Compound  System  Functional  Remark  E_seg relative to a substitutional site in bulk Mo (negative if bound) [eV]
Re at the Σ17 (530)[001] symmetric tilt grain boundary in bcc Mo  substituting for Mo 0.5 Å from the boundary plane, one solute atom per 0.87 nm²  r²SCAN  this method missed its lab check  -0.31